[r²SCAN] gallium niobium nitride (GaNb3N6) (Ia-3, cubic): ΔEf = -0.86 eV per atom